[ωB97M-V//r2SCAN+rVV10] atomic F adsorbed on dried amorphous SiO2, with strained, exposed Si and 1.4 free OH per nm², coverage 0.69 per nm² (remark: the same calculation in r2SCAN+rVV10 missed its lab check; one small patch, and a learned potential made the glass; the surface is metastable, as it has a lower form): adsorption energy E_ads (negative = exothermic) = -2.58 eV, adsorption energy using one-half the total energy of free F2 as the zero = -1.77 eV
[RPBE-D3//r2SCAN+rVV10] benzene adsorbed on bare Si(100), with buckled dimers (p(2×2)), coverage 0.85 per nm², intact (remark: the same calculation in r2SCAN+rVV10 missed its lab check): adsorption energy E_ads (negative = exothermic) = -0.97 eV